DFT results

DFT-r2SCAN run on tetragonal Pd₇GaAs₂(100) surface (space group I4/mmm), 5.9 Å film finished: E_surf = 1.16 J/m^2